Computed values

Crystal; Case; Theory; Formed Ge-Si bond length in the final state (FS) [Å]; Formed Ge-H bond length in the final state (FS) [Å]
Si(001)-(2×1):H with non-rebonded SB steps; "reaction Ge2H6(g) + H* → GeH3* + GeH4(g) (exchange with a surface group; the molecule's Ge atom gives one of its own H atoms to the leaving group, and takes the surface's) at a surface Si atom at a step's edge, 4.73 nm² simulation cell"; r2SCAN+rVV10; 2.39; 1.53